DFT results

crystal & space group & case & functional & thin-film refractive index (n) at λ = 248 nm & film extinction coefficient at 248 nm \\
\hline
tungstic oxide & R-3c, #167 & gap: G0W0, wavelength: 248, period: 100, width: 30, height: 150 & r2SCAN with the gap of G₀W₀@r2SCAN, with independent particles & 2.38 & 1.55 \\